First-principles data

orthorhombic ZrRuSi2 (space group Pmn21)
functional: GGA-PBEsol
E_f: -0.75 eV/atom

trigonal HfZrTiS6 (space group P3m1)
functional: PBE+D3(BJ)
E_f: -1.57 eV/atom

orthorhombic SnGe2O6 (space group C222)
functional: GGA-PBEsol
E_f: -1.52 eV/atom

trigonal In2GaTe3 (space group P-3m1)
functional: GGA-PBEsol
E_f: -0.27 eV/atom

rhombohedral Al4Ta3C6 (space group R-3m)
functional: r²SCAN
E_f: -0.43 eV/atom

trigonal AuCuSnBi (space group P3m1)
functional: MACE-MPA-0 (machine-learned potential)
E_f: -0.05 eV/atom

monoclinic Ag2CoP2O7 (space group C2/c)
functional: PBE+U
E_f: -1.92 eV/atom

tetragonal Fe2Co3Ni3 (space group P4mm)
functional: GGA-PBEsol
E_f: -0.04 eV/atom

tetragonal Ag2TiMoO6 (space group P4/mmm)
functional: GGA-PBE
E_f: -1.58 eV/atom

In2TeS (space group Fdd2)
functional: GGA-PBE
E_f: -0.37 eV/atom

monoclinic ZrTi3Si3Ge (space group Pm)
functional: PET-OMat-S (machine-learned potential)
E_f: -0.74 eV/atom

orthorhombic TiMnGa2 (space group Cmmm)
functional: r²SCAN
remark: doubtful: it includes the strain energy of another functional's geometry
E_f: -0.36 eV/atom

orthorhombic GdV2Fe10 (space group Immm)
functional: PBE+U
E_f: -0.06 eV/atom

trigonal MgZnSe2 (space group P3m1)
functional: rSCAN
E_f: -1.14 eV/atom

tetragonal Ru2Co3Au3 (space group P4mm)
functional: GGA-PBEsol
E_f: 0.33 eV/atom

MgSiO3 (space group C2/m)
functional: PBE+D3(BJ)
remark: doubtful: it includes the strain energy of another functional's geometry
E_f: -2.68 eV/atom
experiment: MgSiO3 (I): formation enthalpy = -1548.9 kJ/mol (298.15 K, HF solution calorimetry)

monoclinic CdPTe3 (space group C2/m)
functional: r2SCAN+D3(BJ)
remark: doubtful: it includes the strain energy of another functional's geometry
E_f: -0.12 eV/atom

SrPbTiSnS6 (space group F-43m)
functional: MACE-MPA-0 (machine-learned potential)
E_f: -0.76 eV/atom

AuCo4Al5 (space group Cm)
functional: SCAN
remark: doubtful: it includes the strain energy of another functional's geometry
E_f: -0.40 eV/atom

hexagonal InC6 (space group P6/mmm)
functional: PET-OMat-S (machine-learned potential)
E_f: 0.06 eV/atom

W3VS6Se2 (space group Imm2)
functional: PBE+D3(BJ)
E_f: -0.86 eV/atom

rhombohedral PbSnSSe (space group R3m)
functional: PET-OMat-S (machine-learned potential)
E_f: -0.49 eV/atom

Pd2GeSi2 (space group I4/mmm)
functional: GGA-PBEsol
E_f: -0.29 eV/atom

trigonal lithium vanadium disulfide (space group P-3m1)
functional: MACE-MPA-0 (machine-learned potential)
remark: not the ground state
E_f: -1.09 eV/atom